Computed values

a mean-field microkinetic model on r²SCAN+rVV10//rev-vdW-DF2 (worse than guessing on published processes) gives AB-type thermal ALD of CoSi2 (A = Co(acac)3, B = SiH3N(CH3)2) on the Co,Si-terminated CoSi2(110) surface (doses: 10 Pa for 2 s then 100 Pa for 10 s, with 5 s purges, acac: acetylacetonate) (remark: this model missed its lab check; the model has no sink for the precursor's carbon, so any that stays limits growth; no growth of CoSi2, with solid C favoured; that may be false, as this functional puts deposition too far uphill) a net Co growth per cycle (400 °C) of 0.00 atoms/nm² and a net Si growth per cycle (400 °C) of 0.00 atoms/nm².